Computed values

r2SCAN+rVV10 gives Nb$_{3}$SbTe$_{3}$ (P6$_{3}$/m) a bulk elastic modulus of 72 GPa.

r²SCAN gives MoPd$_{2}$Au$_{2}$ (P-3m1) a DOS at the Fermi level of 0.85 per eV per atom.

r2SCAN+U gives MgMn3CrO8 (Cm) an effective mass of electrons of 2.60 m_e.

r²SCAN predicts that SrMg2Au4 (I4/mmm) has a DOS at the Fermi level of 0.22 per eV per atom.

r²SCAN gives Au$_{2}$InBi (Pm) a plasma frequency of 6.83 eV, a root mean square (RMS) electron velocity on the Fermi surface of 10.4 ×10⁵ m/s, an electrical resistivity times electron MFP of 11.7 ×10⁻¹⁶ Ω m², a lowest plasma frequency ω$_{p}$ of 6.11 eV, a largest principal value of ω$_{p}$ of 7.35 eV and a product of bulk resistivity and mean free path (ρ$_{0λ}$) along the optimal axis of 10.7 ×10⁻¹⁶ Ω m².

r2SCAN shifted to the HSE06 gap gives Bi3TiNbO9 (I4mm) a n$_{⊥c}$ (λ = 589 nm) of 2.56 and a refractive index along the c axis at 589 nm of 2.45.

r²SCAN predicts that VMo (Imma) has a ⟨V$_{Bader}$⟩(V) of 11.2 Å³ and a ⟨V$_{Bader}$⟩(Mo) of 17.5 Å³.

r2SCAN+rVV10 predicts that AuF (Pnma) has a bulk elastic modulus of 49 GPa.

r2SCAN+rVV10 gives MgCdTe$_{2}$ (Pmc2$_{1}$) a C11 of 58.7 GPa, a C12 of 33.7 GPa, a C13 of 28.1 GPa, a C22 of 57.5 GPa, a C23 of 27.6 GPa and a C33 of 67.6 GPa.

r2SCAN+rVV10 shifted to the HSE06 gap gives C$_{10}$H$_{24}$CuN$_{4}$O$_{14}$ (P-1) a direct absorption onset at α = 1 μm⁻¹ of 5.93 eV, a computed E$_{onset}$ − E$_{g}$ of 1.40 eV, a direct absorption onset at α = 10 μm⁻¹ of 6.16 eV, a direct absorption coefficient at 589 nm of 0.00 per μm and a η$_{max}$ of an ideal 0.5 μm thick solar cell (direct transitions only) of 0.0 %.

r²SCAN predicts that Ca2Pt4InAl3 (P-4m2) has a Pt 5d orbital occupancy per atom of 9.2, a Pt 5d-band center vs. E$_{F}$ (occupied states) of -3.73 eV, an In 5s orbital occupancy per atom of 1.2, an In 5s-band center vs. E$_{F}$ (occupied states) of -6.22 eV, an In 5p orbital occupancy per atom of 2.3 and an In 5p-band center vs. E$_{F}$ (occupied states) of -3.61 eV.

r2SCAN+U gives CuNiAlF$_{6}$ (P-31c) a slope of E$_{g}$ versus pressure of -43.9 meV/GPa, a computed band gap volume deformation potential of 2.77 eV, a computed rate of change of the minimum vertical gap with the natural logarithm of volume of 2.55 eV, a logarithmic volume derivative of the magnetic moment of 0.07 and a bulk modulus under hydrostatic loading of 63.1 GPa.

r2SCAN+U predicts that CrTaO4 (P21/c) has an average spin moment per Cr atom including induced moments of 3 Bohr magnetons.

r²SCAN predicts that BiSc$_{6}$Se$_{3}$ (P2$_{1}$/m) has a worst-axis ρ$_{0λ}$ of 53.7 ×10⁻¹⁶ Ω m².

r²SCAN predicts that MgPtCu$_{2}$ (I-4m2) has a real relative permittivity (n² − k²) at 633 nm of -10 and an absorptive part ε$_{2}$ of the complex permittivity for 633 nm light of 17.

r²SCAN predicts that NbNiAu (C2/m) has an absolute value of eQV_zz/h at the nickel nucleus of 9.74 MHz and a maximum nickel nuclear quadrupole resonance (NQR) frequency of 4.96 MHz.

r²SCAN gives Ti$_{5}$TaIn$_{4}$ (P4/mmm) a Ti 3d orbital occupancy per atom of 2.9, a Ti 3d-band center vs. E$_{F}$ (occupied states) of -1.44 eV, a Ta 5d orbital occupancy per atom of 4.0, a Ta 5d-band center vs. E$_{F}$ (occupied states) of -2.09 eV, an In 5s orbital occupancy per atom of 1.1 and an In 5s-band center vs. E$_{F}$ (occupied states) of -6.35 eV.

r²SCAN gives HfZr$_{4}$Ge$_{4}$ (P4$_{1}$2$_{1}$2) a ⟨V$_{Bader}$⟩(Hf) of 15.5 Å³, a ⟨V$_{Bader}$⟩(Zr) of 15.8 Å³ and a ⟨V$_{Bader}$⟩(Ge) of 23.4 Å³.

r2SCAN+rVV10 predicts that Na2CeGeSe4 (P2/m) has an atomic volume of 25 Å^3/atom.

r²SCAN predicts that SrNiZn$_{2}$Ga (P4/mmm) has a Ni 3d orbital occupancy per atom of 9.0, a Ni 3d-band center vs. E$_{F}$ (occupied states) of -2.45 eV, a Zn 3d orbital occupancy per atom of 10, a Zn 3d-band center vs. E$_{F}$ (occupied states) of -7.43 eV, a Ga 4s orbital occupancy per atom of 1.5 and a Ga 4s-band center vs. E$_{F}$ (occupied states) of -6.43 eV.

r²SCAN gives GdPt$_{2}$AlSi (P4/nmm) a plasma frequency of 4.11 eV, a root mean square (RMS) electron velocity on the Fermi surface of 4.64 ×10⁵ m/s, an electrical resistivity times electron MFP of 14.6 ×10⁻¹⁶ Ω m², a lowest plasma frequency ω$_{p}$ of 3.25 eV, a largest principal value of ω$_{p}$ of 4.48 eV and a product of bulk resistivity and mean free path (ρ$_{0λ}$) along the optimal axis of 12.3 ×10⁻¹⁶ Ω m².

r2SCAN+U+rVV10 shifted to the HSE06 gap predicts that kambaldaite (NaNi$_{4}$(CO$_{3}$)$_{3}$(OH)$_{3}$·3H$_{2}$O) has a direct absorption onset at α = 1 μm⁻¹ of 5.39 eV, a computed E$_{onset}$ − E$_{g}$ of 0.00 eV, a direct absorption onset at α = 10 μm⁻¹ of 5.76 eV, a direct absorption coefficient at 589 nm of 0.00 per μm and a η$_{max}$ of an ideal 0.5 μm thick solar cell (direct transitions only) of 0.0 %.

r2SCAN+rVV10 shifted to the HSE06 gap predicts that K$_{5}$AsS$_{4}$F$_{2}$ (Amm2) has a n$_{∞}$ of 1.76, an optical permittivity ε$_{opt}$ of 3.09, a n at 589 nm of 1.81, an optical birefringence (λ → ∞) of 0.016, a refractive-index anisotropy at 589 nm of 0.018 and a V-number of 21.

r2SCAN shifted to the HSE06 gap predicts that LiBa2NpO6 (C2/m) has a direct absorption onset at α = 1 μm⁻¹ of 3.79 eV, a computed E$_{onset}$ − E$_{g}$ of 0.82 eV, a direct absorption onset at α = 10 μm⁻¹ of 4.11 eV, a direct absorption coefficient at 589 nm of 0.00 per μm and a η$_{max}$ of an ideal 0.5 μm thick solar cell (direct transitions only) of 1.4 %.